{"compound": "glassy InGaZnO₄", "system": "O atom (bonded to 2 In, 1 Ga and 1 Zn at 1.98 to 2.23 Å), defect-free, melt-quenched sample 6", "method": "HSE06 on r2SCAN geometries", "remark": "such values missed their lab check; a learned potential made the glass", "quadrupole coupling C_Q of ¹⁷O [MHz]": -3.16}